Calculated properties

DFT-r2SCAN gives the (0001) surface of YTaN2 (P63/mmc) a surface energy of 2.55 J/m2.
DFT-r2SCAN predicts that monoclinic Sc7Y2SrAs2S8 (C2/m) has a volume of 19.8 Å³/atom.
r2SCAN+rVV10 predicts that Ac3AuSiSe7 (P63) has a hole mass in the lightest direction of 1.24 mₑ, a hole mass in the heaviest direction of 5.53 mₑ, a distance from the holes' edge to the other spin's of 0.00 eV and a holes' distance to the next band at their edge of 0.24 eV.
DFT-r2SCAN gives hexagonal AuScSi (P-6m2) a net moment of 0.00 μB/atom.
r2SCAN+rVV10 predicts that monoclinic SnCs2Te4 (C2/m) has a net moment of 0.00 μB/atom.
DFT-r2SCAN gives K2Ti3O6 (P21/m) a volume of 13.2 Å³/atom.
DFT-r2SCAN predicts that orthorhombic SnScNaO4 (Pmc2_1) has an energy of formation of -2.60 eV/atom.
r2SCAN+rVV10 predicts that Mg4PoSe3 (P-6m2) has a density of 5.05 g/cm³, an energy above competing phases of 70 meV/atom and a cohesive energy of 3.44 eV/atom.
DFT-HSE06 gives Li2SrLaMgScN4 (P21) a computed band gap of 2.66 eV.
DFT-r2SCAN predicts that orthorhombic barium nitridoborate (P2_12_12_1) has a net moment of 0.00 μB/atom.
DFT-r2SCAN gives monoclinic GeB3O6 (P2_1/c) an energy of formation of -2.27 eV/atom.
DFT-r2SCAN predicts that tetragonal Fe4MoGe4 (I4/m) has a largest atomic moment of 2.33 μB, a magnetisation of 0.00 T, a size of the spin polarisation at Fermi level of 0.00 % and a lead of parallel spins over the best other order of -62 meV per magnetic atom.
DFT-r2SCAN predicts that the orthorhombic AgCa3Si3(001) surface (Imm2) has an adsorption energy of whole NH3 in r2SCAN of -0.71 eV.
DFT-PBEsol gives Mo41C38 (Imm2) an energy of formation of -0.17 eV/atom.
r2SCAN+rVV10 predicts that rhombohedral silver bismuth telluride (R-3m) has a shear modulus of 21.3 GPa and a Young's modulus of 56.7 GPa.
r2SCAN+rVV10 predicts that orthorhombic Hg2Cs (Imma) has an energy of formation of -0.28 eV/atom.